Simulation summary

Ta3TiC2 (tantalum titanium carbide) (P-3m1) by r²SCAN -> formation energy -0.74 eV atom⁻¹